Simulation summary

r²SCAN gives O diffusion along the coincidence interface of Ru(0001) with N-terminated WC-type TaN(0001) (16:13 heterointerface supercell, azimuthal angle 13.9°, misfit strain of 2.2% and 2.2% accommodated in TaN) (remark: this method missed its lab check; an idealized interface) an energy difference between substitutional O and the most stable state of O there of 0.00 eV and a relative energy of interstitial O, referenced to the most stable O state there of 1.33 eV.
RPBE+D4 predicts that O diffusion in the Mo bulk (remark: the same calculation in r2SCAN missed its lab check) has an energy difference between substitutional O and the most stable state of O there of 0.48 eV and a relative energy of interstitial O, referenced to the most stable O state there of 0.00 eV.